First-principles data

## rhombohedral HfEuSb$_{2}$ [R$\bar{3}$m, #166]
HSE06 hybrid DFT results
calculated band gap: 0.00 eV